At the HSE06 level, O interstitial near the interfaces of HfO2 on SiO2 on Si(110) (1.1 Å into the amorphous SiO2 from interface 1, the upper (110) face of Si against SiO2, bonded to 2 Si at charge 0, bonded to 2 Si at charge -2, Fermi level at the VBM of Si, against O2 molecules) (remark: one site in one model; the defect moves or rebonds away from this site; not checked against measurements) shows a formation energy (charge 0) of -4.05 eV.

According to optB88-vdW//rev-vdW-DF2, cyclo[C(CH3)(O)CHCCHCH]* on Rh(100) (remark: the same calculation in rev-vdW-DF2 missed its lab check) has a formation energy (against CH4(g), H2O(g) and H2(g)) of 5.58 eV.

At the HISS level, O-site N near the a-Al2O3/a-In3GaZn2O8 interface (0.2 Å into the amorphous Al2O3 from interface 1, at a site bonded to 3 Al, Fermi level at the VBM of amorphous In3GaZn2O8, against N2 molecules and O2 molecules) (remark: one site in one model; not checked against measurements) shows a formation energy (charge +1) of 3.56 eV, a formation energy (charge 0) of 5.49 eV and a formation energy (charge -1) of 7.58 eV.

At the HSE06 level, interstitial C near the interface of nitrided SiO2 on 4H-SiC(11-20) (2.3 Å into the 4H-SiC from interface 2, bonded to 1 C + 1 N + 1 Si at charge +2, bonded to 4 Si at charge -1, Fermi level at the VBM of 4H-SiC, against graphite) (remark: one site in one model; the defect moves or rebonds away from this site; its depth differs with its charge; not checked against measurements) shows a formation energy (charge -1) of 7.34 eV.

According to optB88-vdW//rev-vdW-DF2, CH2OH(ads) on Ru(10-15) at a preadsorbed dmpd coverage of 1.2 nm⁻² (1.69 nm² cell, dmpd: 2,4-dimethylpentadienyl) (remark: the same calculation in rev-vdW-DF2 missed its lab check on clean surfaces) has a formation energy (against CH4(g), H2O(g) and H2(g)) of 0.41 eV.

At the optB88-vdW//rev-vdW-DF2 level, AlH(CH3) on the Al/Co-terminated (110) surface of CoAl at an initial CH2CHCH2 coverage of 3.3 nm⁻² (0.91 nm² surface supercell) (remark: the same calculation in rev-vdW-DF2 missed its lab check on clean surfaces) shows a formation energy (against Al(s) and CH4(g)) of -1.55 eV and a change in adsorption energy from the clean surface (positive if weaker) of 0.03 eV.

According to optB88-vdW//rev-vdW-DF2, adsorbed H atom on the Si-terminated (110) surface of Mo3Si carrying 11.8 preadsorbed Si per nm² (1.35 nm² surface supercell) (remark: the same calculation in rev-vdW-DF2 missed its lab check on clean surfaces; the surface itself rearranges) has a formation energy (against H2(g)) of -0.25 eV and a change in adsorption energy from the clean surface (positive if weaker) of -0.23 eV.

At the r²SCAN level, an As vacancy near the interface of Al2O3 on As-terminated In0.5Ga0.5As(001) (3.8 Å into the In0.5Ga0.5As from interface 1, the upper As-terminated (001) face of In0.5Ga0.5As against Al2O3, at a site bonded to 2 Ga + 2 In, Fermi level at the VBM of In0.5Ga0.5As, against grey As) (remark: one site in one model; the defect moves or rebonds away from this site; includes a wider rearrangement of the stack; not converged with the cell's size; not checked against measurements) shows a formation energy (charge -3) of 3.52 eV.

At the HISS level, a-La2O3/a-SiO2 interface with a nearby oxygen vacancy (4.9 Å into a-La2O3 from interface 2, 4 La neighbors, EF = E_VBM(a-La2O3), O2 molecule reference) (remark: one site in one model; the defect moves or rebonds away from this site; a lower structure may be missing; not checked against measurements) shows a formation energy (charge +2) of -2.44 eV.

At the r2SCAN+rVV10//rev-vdW-DF2 level, CHCHCHC on N-precovered Ir(111) (3.9 N/nm²) (1.03 nm² surface supercell) (remark: the same calculation in rev-vdW-DF2 missed its lab check on clean surfaces) shows a formation energy (against CH4(g) and H2(g)) of 4.71 eV and a change in adsorption energy from the clean surface (positive if weaker) of 0.90 eV.

At the HISS level, interstitial O in amorphous In-Zn-O with an In/Zn atomic ratio of 2/1 (at a site where it rests at charge 0 as a peroxide ion, with O bonded to In at 2.21 Å, In at 2.27 Å, In at 2.27 Å, and O bonded to In at 2.09 Å, In at 2.36 Å, In at 2.64 Å, Fermi level at the conduction band minimum, against ½O2) (remark: a learned potential made the glass; not checked against measurements, and a related check on crystals missed; one site in one model; includes a lasting rearrangement of the glass) shows a formation energy (charge -2) of -1.50 eV.

At the r2SCAN+rVV10//rev-vdW-DF2 level, H* on Al-terminated Al3Ta(110) with I preadsorbed at a coverage of 6.5 nm⁻² (1.4 nm² surface supercell) (remark: the same calculation in rev-vdW-DF2 missed its lab check on clean surfaces; the surface itself rearranges; the layer rearranges into a lower form than its reference) shows a formation energy (against H2(g)) of -0.24 eV and a change in adsorption energy from the clean surface (positive if weaker) of -0.29 eV.

At the r²SCAN level, interstitial H near the interface of GeO2 on Ge(110) (5.6 Å into the amorphous GeO2 from interface 2, bonded to 1 O at charge +1, bonded to 1 O at charge -1, Fermi level at the VBM of Ge, against H2 molecules) (remark: one site in one model; its rebonding leaves an atom further out short of a bond; the H stays a proton, with its electrons on the stack's own atoms; not checked against measurements) shows a formation energy (charge 0) of 0.75 eV and a formation energy (charge -1) of 1.29 eV.

According to PBEsol on r2SCAN geometries, a neutral missing Si atom in nickel disilicide (NiSi2) (Fm-3m) (element-rich limits at μi = μi(pure element) or where a vacancy formation energy reaches zero, other compounds neglected) (remark: not checked against measurements) has a formation energy (Ni-rich) of 0.03 eV and a formation energy (Si-rich) of 0.71 eV.

At the optB88-vdW//rev-vdW-DF2 level, adsorbed SiH2Cl on the Ni-terminated δ-phase Ni2Si(100) slab (lattice parameters b < a < c) with a preadsorbed CH2CHCH2 coverage of 2.9 nm⁻² (1.05 nm² surface supercell) (remark: the same calculation in rev-vdW-DF2 missed its lab check on clean surfaces; the layer rearranges into a higher form than its reference, and a lower one may exist) shows a formation energy (against SiH4(g), HCl(g) and H2(g)) of -1.99 eV and a change in adsorption energy from the clean surface (positive if weaker) of 0.52 eV.

At the HSE06 level, the F_O defect in a-In-Ga-O (In/Ga = 1/2) (site: O, original coordination: 3 Ga (1.87, 1.88, 2.04 Å), Fermi level: CBM, reference states: ½F2 and ½O2) (remark: a learned potential made the glass; not checked against measurements; one site in one model; includes a lasting rearrangement of the glass) shows a formation energy (charge +1) of -0.18 eV.